Simulation summary

When P4/nmm BaHfN2(001) on Fm-3m MgO(100) is calculated with r2SCAN+rVV10, the ideal work of separation (W_sep) is 0.702 J m⁻², the minimum distance across the interface d_min is 2.33 Å and the interfacial dipole energy is -1.84 eV. When Re(0001) on Sr-ended SrZrO3(010) (orthorhombic perovskite structure) is calculated with r2SCAN+rVV10 (remark: this method failed a lab check: a work of adhesion's change between two substrates), the separation work is 1.00 J m⁻², the work of adhesion W_ad (at most 2γ_metal) is 1.00 J m⁻² and the contact angle θ is 133 °. When the I4̄ ZnGa₂Se₄ (001)/P4₂/nmc HfO₂ (001) interface is calculated with r2SCAN+rVV10, the ideal work of separation (W_sep) is 0.757 J m⁻², the minimum distance across the interface d_min is 1.89 Å and the interfacial dipole energy is 1.07 eV. When the Fm3̄m Pb (111)/R3̄ CaPtF₆ (011̄2) interface is calculated with r2SCAN+rVV10 (remark: this method failed a lab check: work of separation), the ideal work of separation (W_sep) is 1.50 J m⁻². When the R3̄ BaSnF₆ (112̄0)/I4̄2d CuGaS₂ (101) interface is calculated with r2SCAN+rVV10, the ideal work of separation (W_sep) is 0.242 J m⁻², the minimum distance across the interface d_min is 2.34 Å and the interfacial dipole energy is -0.000141 eV. We ran r2SCAN+rVV10 on the P6₃/mmc TiSe (101̄0)/Im3̄m W (110) interface and found that its ideal work of separation (W_sep) is 2.88 J m⁻², its minimum distance across the interface d_min is 2.54 Å and its ΔΦ (film relative to the substrate) is -0.984 eV. When the Pm3̄m LaZn (110)/Pm3̄m NdZn (110) interface is calculated with r2SCAN+rVV10, the ideal work of separation (W_sep) is 2.10 J m⁻², the minimum distance across the interface d_min is 3.15 Å and the ΔΦ (film relative to the substrate) is -0.282 eV. We ran r2SCAN+rVV10 on the Fm3̄m Ag (100)/P6/mmm YSi₂ (101̄0) interface, fit 2 and found that its ideal work of separation (W_sep) is 2.39 J m⁻², its minimum distance across the interface d_min is 2.54 Å and its ΔΦ (film relative to the substrate) is -0.238 eV. When the I4/mmm In (001)/P6₄22 TaSi₂ (101̄0) interface is calculated with r2SCAN+rVV10, the ideal work of separation (W_sep) is 2.06 J m⁻², the minimum distance across the interface d_min is 2.86 Å and the ΔΦ (film relative to the substrate) is 0.0918 eV. We ran r2SCAN+rVV10 on the Fdd2 Sr₃P₄ (110)/Pnma SrSnO₃ (010) interface and found that its ideal work of separation (W_sep) is 1.57 J m⁻², its minimum distance across the interface d_min is 2.40 Å and its interfacial dipole energy is -0.462 eV. We ran r2SCAN+rVV10 on the P4₂/mnm MgSb₂O₆ (100)/P4₂/mnm TiO₂ (100) interface and found that its ideal work of separation (W_sep) is 2.85 J m⁻², its minimum distance across the interface d_min is 1.91 Å and its interfacial dipole energy is 0.825 eV. We ran r2SCAN+rVV10 on Pm-3m LaSn3(100) on P21/c HfO2(11-1) (remark: this method failed a lab check: work of separation) and found that its ideal work of separation (W_sep) is 1.12 J m⁻².